Ba2Ga3Al5 (space group Ibam) | DFT-r2SCAN | ε1 at 633 nm 8.1 | absorptive part ε2 of the complex permittivity for 633 nm light 31
AlPtO4 (space group I41md) | DFT-r2SCAN | magnetization 0.20 T | spin polarization of the density of states at the Fermi level -67 %